Simulation summary

| formula | space group | case | functional | result |
|---|---|---|---|---|
| TiTaMoCo9 | P4mm, #99 | - | RPBE | density of states within about 0.4 eV of the Fermi level 1.002 states/eV per atom |
| In4Ga3AlN8 | P-4, #81 | biaxially strained by +3% in the (001) plane, cell otherwise fixed | LDA | theoretical smallest direct gap 0.402 eV |